Computed values

crystal & space group & method & optical reflectivity R at 450 nm [%] & optical reflectivity R at 550 nm [%] & optical reflectivity R at 633 nm [%] & optical reflectivity R at 650 nm [%] \\
\hline
GaZr$_{4}$AsN$_{2}$ & P$\bar{6}$m2, hexagonal & r2SCAN & 57 & 51 & 53 & 53 \\
Ni$_{9}$Cr$_{2}$Sb & P4/mmm, tetragonal & r2SCAN & 59 & 64 & 65 & 66 \\
GaPtZr$_{2}$ & P2$_{1}$/m, monoclinic & r2SCAN & 43 & 51 & 53 & 54 \\
Pd$_{12}$MgY$_{3}$ & P4/mmm, tetragonal & r2SCAN & 57 & 51 & 44 & 43 \\